First-principles data

We ran the study of a defect (r2SCAN, against HSE06's band edges) on interstitial Mg in YSc2N3 (P-3m1) and found that its mid-gap defect formation energy in the most favourable chemical-potential limit is 2.95 eV and its ΔEf of the interstitial (EF at mid-gap, μ of the pure element) is 2.95 eV.
When Ca2Pd3Cu (R-3m) is calculated with r2SCAN+rVV10, the V/N is 18 Å^3/atom.